Calculated properties

bare (110) face of RuAl, surface Ru atom (bonded to 6 Al and 4 Ru, and to C of the adsorbate; level with the adsorbate-free surface's top heavy atom) beside reacted hexafluorobutadiene (split into 3 × F (on Al and Ru) and C4F3 (on Al and Ru)), at a coverage of 1.00/nm² by PBEsol ΔSCF on r2SCAN+rVV10 geometries (remark: its lab check passed, but had no case like this; its calibration, in a metal, may not carry over; other products may be lower) → BE(Ru 3d5/2) relative to the Fermi edge with single-line experimental calibration 279.17 eV
hydrogenated amorphous silicon nitride (SiN:H) with 20% H (modelled as Si44N62H26), one H2 molecule, at one cell's lowest site, centred 2.37 Å from the nearest atom of the undisturbed glass, closest contact H to H 2.38 Å by r2SCAN+rVV10 (remark: not checked against measurements; the glass is a bond-switching model) → incorporation energy relative to the isolated gas species (negative if bound) -0.16 eV, change in zero-point energy on dissolution 0.06 eV
a free-standing (-111) film of 6 cation layers cut from monoclinic (P21/c) HfO2, bare, doped with 1 Al for Hf and 1 F for O per 44 Å² cell, dopants in the second cation layer by PBEsol on r2SCAN+rVV10 geometries (remark: not checked against measurements) → solution energy (taking up corundum and HF and giving off monoclinic HfO2 and H2O) 0.273 eV per Al, doping-induced change in the vacuum level difference (dopant-side surface minus opposite surface) 0.04 eV
Eu-doped monoclinic Hf₀.₅Zr₀.₅O₂ (P21/c) with Eu on 18.8% of cation sites and charge-compensating vacancies on 4.69% of O sites, zero external stress, random alloy modelled by one Hf₁₃Zr₁₃Eu₆O₆₁ SQS by r2SCAN → mean static relative permittivity at constant strain 18.6, lowest eigenvalue of the clamped static dielectric tensor 16.3, intermediate principal value of the clamped static dielectric tensor 19.3, highest principal static k value at fixed strain 20.2
an isolated pair of neutral Be and Cu atoms, lowest electronic state found, relative to the separate atoms by scalar-relativistic r2SCAN (remark: not checked against measurements) → two-body interaction energy at 0.8 Å separation 47.65 eV, two-body interaction energy at 0.9 Å separation 28.71 eV, two-body interaction energy at 1 Å separation 17.68 eV, two-body interaction energy at 1.1 Å separation 10.92 eV, two-body interaction energy at 1.2 Å separation 6.546 eV, two-body interaction energy at 1.3 Å separation 3.598 eV
thermal (plasma-free) ALD of Rh on Rh(111), Rh(CH₂CHCH₂)(CO)₂ + O₃ chemistry, doses: 10 Pa for 2 s then 100 Pa for 10 s, with 5 s purges by a mean-field microkinetic model on rev-vdW-DF2 (worse than guessing on published processes) (remark: this model missed its lab check; depends on steps whose barriers are unknown; the model has no sink for the precursor's carbon, so any that stays limits growth; unlimited, CVD-like growth from an endless supply of gas, with solid C favoured) → net growth per cycle of rhodium at a deposition temperature of 300 °C 16 atoms/nm², net growth per cycle of rhodium at a deposition temperature of 400 °C 300 atoms/nm²
methylated amorphous SiO₂ with 2.8 Si-CH₃/nm² and 1.4 OH/nm² (model of SiOCH), reaction O-H* + Si(nBu)(OH)3 → O-Si(nBu)(OH)2* + H2O (Si(nBu)(OH)3 = butyltrihydroxysilane), 1.45 nm² surface unit cell by rev-vdW-DF2//r2SCAN+rVV10 (remark: r2SCAN+rVV10 missed its lab check on barriers; one patch of a glass that a learned potential made; the slab may have a lower form) → activation barrier relative to the adsorbed state 1.34 eV, transition-state energy referenced to the reactants at infinite separation 0.29 eV
initially bare AlN(101̄0) surface at HF coverage of 2.2 nm⁻², surface unit cell of 0.93 nm² by HSE06//r2SCAN+rVV10 → ΔE_vac vs. the unmodified surface (referenced to the potential deep in the slab) 0.87 eV
clean W(110) surface, dimethylbis(methylcyclopentadienyl)hafnium adsorbed on a full inhibitor layer of aniline (bound by aniline → C6H6N* + ½ H2; 2.0 per nm²), less one molecule per cell,, in-plane cell area 1.48 nm², pressure of the gas 10 Pa by transition-state theory on optB88-vdW//r2SCAN+rVV10 (remark: not checked against measurements; with estimated vibrations) → base-10 logarithm of the equilibrium fractional coverage of the intact adsorbate at 250 °C, without reactions -6.4
non-crystalline Si₃N₄ with 4.3 surface NH₂ and 4.3 surface NH per square nanometer, WF6 adsorbed on a full inhibitor layer of acetylacetone (enol) (bound by Hacac + NH2* → C5H7O2* + NH3; 3.4 per nm²), 1.16 nm² surface unit cell by r2SCAN+rVV10 (remark: not checked against measurements; one patch of a glass that a learned potential made; the slab has a lower form) → adsorption energy of the intact molecule, negative when bound -0.33 eV
NiCl2(10-14), reaction Ni* + Cl* + NH3(g) → Ni(NH2)* + HCl(g) at a top Ni atom (originally bonded to 5 Cl), 1.44 nm² cell by RPBE//r2SCAN+rVV10 (remark: not checked against measurements) → reaction energy of the ligand uptake step 0.65 eV
fcc Cu(110) dosed at random with O to 8.3 atoms/nm² and then annealed, averaged over 2 configurations, surface cell area 108 Å² by r2SCAN + Boltzmann transport (remark: this method missed its lab check) → surface diffuseness 1 − p (0 = fully specular) 0.423, resistivity increase due to surface scattering times film thickness, per surface, for thick films, averaged over the direction of current flow 5.57 μΩ cm nm, surface-scattering contribution to the resistivity–thickness product per surface, thick-film limit, current along [11̄0] 5.07 μΩ cm nm, surface-scattering contribution to the resistivity–thickness product per surface, thick-film limit, current along [001] 6.08 μΩ cm nm
gas-phase reaction TiI(OMe)3 → Ti(OMe)3 + I by a collision-limit estimate on r2SCAN-D4//PBE0-D3(BJ) (remark: not checked against measurements) → log10 of the upper-bound first-order rate constant (s⁻¹) in the high-pressure limit at 200 °C -14.3, log10 of the upper-bound first-order rate constant (s⁻¹) in the high-pressure limit at 300 °C -8.6, log10 of the upper-bound first-order rate constant (s⁻¹) in the high-pressure limit at 400 °C -4.5
the product complex of the gas-phase ligand exchange Ir(acac)(CO)2 + AlH3 → IrH(CO)2 + AlH2(acac), singlet; acac: acetylacetonate by r2SCAN-D4//ωB97X-D3(BJ) (remark: not checked against measurements) → relative enthalpy ΔH at 298 K (isolated reactants taken as zero) -147.1 kJ/mol
reaction AsH₂(NCO)(g) → AsH(NCO)(g) + H(g) by r2SCAN-D4//ωB97X-D3(BJ) (remark: not checked against measurements) → bond strength (BDE, 0 K) 2.83 eV
Co segregated to the coincidence interface between Ru(0001) and Ta-terminated TaN(0001) in the WC structure, 1 solute per 1.01 nm², 16:13 surface unit cell match, twist angle 13.9°, TaN strain 2.2% and 2.2% by r2SCAN (remark: not checked against measurements; an idealized interface, with no sites tried inside the TaN; the host has moments that may be an artifact; the conductor would break within itself first) → surface segregation energy, substitutional solute in bulk Ru to the TaN fracture surface, negative if bound -0.69 eV